First-principles data

When C14H15N5S (P-1, No. 2) is calculated with HSE06, the calculated Eg is 2.2 eV.
When Y8Sn3BiTe4 (R-3m) is calculated with r²SCAN+rVV10, the calculated Eg is 0.0 eV.